Calculated properties

[rev-vdW-DF2//r2SCAN+rVV10] clean (110) facet of W, reaction Hf(NMe2)4 → C8H23HfN4* + H* (by C-H scission; Hf(NMe2)4 = tetrakis(dimethylamido)hafnium) at a full inhibitor layer of (3-aminopropyl)triethoxysilane (bound by APTES → SiC7H18NO2* + C2H5O*; 1.3 per nm²), less one molecule per cell,, 1.48 nm² cell (remark: not checked against measurements): reaction energy with the products still adsorbed, referenced to the separated reactants = -2.65 eV